Calculated properties

Formula; Space group; Method; Result; lab value
Be2VO3F3; C2, no. 5; r²SCAN; "electronic permittivity 2.65; lowest optical vibration at Γ 38 cm⁻¹; highest vibration at Γ, with the longitudinal shift 1063 cm⁻¹"; -
ICl3 (iodine(III) chloride); P-1, no. 2; r2SCAN+rVV10; net moment 0.0 μB/atom; -
LuCd2InS4; P-3m1, no. 164; HSE06; "calculated least direct gap 2.02 eV; density 5.26 g/cm³; energy above competing phases 72 meV/atom"; -
Al2CTe; I-42d, no. 122; r2SCAN+rVV10; energy of formation -0.3 eV/atom; -
ZrBe2; P6/mmm, no. 191; r²SCAN; "density 4.43 g/cm³; energy above competing phases 23 meV/atom; cohesive energy 4.62 eV/atom; states at Fermi level 0.56 per eV per atom"; density 4.429 g/cm³ (X-ray density)
K4Pt3; R-3m, no. 166; r2SCAN+rVV10; calculated band gap 0.4 eV; -
HgCrO4; Cmcm; r²SCAN; "density 5.85 g/cm³; cohesive energy 3.87 eV/atom"; HgCrO4 (monoclinic): density 6.06 g/cm³ (298 K)
tetragonal samarium oxide fluoride; -; r²SCAN; density 7.12 g/cm³; SmOF (phase not stated): density 7.17 g/cm³